Formula, Case, Theory, Remark, ⁶³Cu quadrupole coupling constant C_Q [MHz]
silicon, "Zn–Cu defect pair (Zn_Si–Cuᵢ), charge +1, spin 1, about C3v symmetry, nucleus: Cu with 1 Zn at 2.34 Å and 6 Si at 2.55 to 2.58 Å, part of the defect, 2.58 Å from the atom with the most spin", hybrid DFT (HSE06), not checked against measurements; the ground state is unsure; probably depends on the cell's size, 0.65